Calculated properties

Within r2SCAN meta-GGA, orthorhombic Nd<sub>3</sub>Cu<sub>4</sub>Ge<sub>4</sub> (neodymium copper germanide) (#71) is found to have a Re(ε) at 633 nm of 6.3 and an optical dielectric constant (imaginary part, 633 nm) of 16.

triclinic C<sub>24</sub>H<sub>20</sub>N<sub>4</sub>O<sub>4</sub> (#2) was studied in r²SCAN+rVV10, where its m<sub>e</sub>* equals 3.60 m0.

BaSr3Ag4 (Im-3m) was studied in r2SCAN meta-GGA, where its reflectivity at 450 nm equals 51 %, its reflectivity at 550 nm equals 38 %, its reflectivity at 633 nm equals 33 % and its reflectivity at 650 nm equals 33 %.

Within r2SCAN meta-GGA, tetragonal Nb<sub>2</sub>Ir<sub>2</sub>InSb (niobium iridium indium antimonide) (#122) is found to have a calculated E<sub>g</sub>^dir of 0.54 eV and a calculated band gap including spin-orbit coupling of 0.56 eV.

tetragonal ordered Sr<sub>0.5</sub>Ca<sub>0.5</sub>TiN<sub>2</sub> (#99) was studied in r2SCAN meta-GGA, where its V/N equals 14.0 Å^3/atom.

monoclinic Sc<sub>3</sub>SiTe<sub>2</sub> (#12) was studied in r2SCAN meta-GGA, where its bulk elastic modulus equals 70 GPa.

Within r²SCAN+rVV10, orthorhombic AgF<sub>2</sub> (silver fluoride) (#71) is found to have an electron density-of-states effective mass of 7.2 m0, a 300 K effective density of conduction-band states N<sub>C</sub> of 4.8e+20 per cm³, a spacing of the two lowest conduction bands in the spin channel of the CBM of 4.44 eV, a hole effective mass of 4.3 m0, a density of states effective mass of holes of 5.0 m0 and a hole effective density of states (Nv) at 300 K of 2.8e+20 per cm³.

Within r2SCAN meta-GGA, tetragonal NiPdAu<sub>2</sub> intermetallic (#123) is found to have a resistivity–mean free path product along the worst axis of 20.9 ×10⁻¹⁶ Ω m².

Within r2SCAN meta-GGA, monoclinic CsF<sub>2</sub>HO<sub>6</sub>S<sub>2</sub> (#15) is found to have a pressure derivative of the band gap of 146 meV/GPa, a calculated slope of E<sub>g</sub> versus the natural logarithm of volume of -1.77 eV, a calculated hydrostatic deformation potential of the lowest direct gap (dE/d ln V) of -1.75 eV and a bulk modulus −V(∂P/∂V) of 12.1 GPa.

Within HSE06 hybrid DFT, orthorhombic Cs<sub>2</sub>P<sub>2</sub>Se<sub>6</sub> (#71) is found to have a calculated E<sub>g</sub>^dir of 1.83 eV and a calculated band gap including spin-orbit coupling of 1.81 eV.

orthorhombic HfZn<sub>2</sub>Al<sub>3</sub> intermetallic (#65) was studied in r2SCAN meta-GGA, where its 44 component of the elastic stiffness tensor in Voigt notation equals 84.9 GPa, its 55 component of the elastic stiffness tensor in Voigt notation equals 81.7 GPa and its 66 component of the elastic stiffness tensor in Voigt notation equals 77.7 GPa.

monoclinic C<sub>5</sub>H<sub>3</sub>N<sub>2</sub>S<sub>2</sub> (#4) was studied in r²SCAN+rVV10, where its pressure derivative of the band gap equals -164 meV/GPa, its calculated slope of E<sub>g</sub> versus the natural logarithm of volume equals 2.31 eV, its calculated hydrostatic deformation potential of the lowest direct gap (dE/d ln V) equals 2.02 eV, its log-log slope of magnetic moment versus volume equals 2.30 and its bulk modulus −V(∂P/∂V) equals 14.1 GPa.